Simulation summary

| Crystal | System | Theory | Remark | Bond-averaged Br-Ag ICOHP for added Br atoms with Ag coordination number 3 [eV] | Mean ICOBI per Br–Ag bond, added Br with 3 Ag neighbors |
|---|---|---|---|---|---|
| initially bare Ag(111), after adsorbing 13.9 Br per nm² | 0.86 nm² cell | r²SCAN+rVV10 | a rebuilt layer, which a real surface needn't reach; from a provisional projection | -1.21 | 0.24 |